Calculated properties

Q: What does r2SCAN+rVV10 give for Rb2PbPdBr6 [Fm-3m, cubic]?
A: The net magnetic moment μ is 0.00 Bohr magnetons per atom.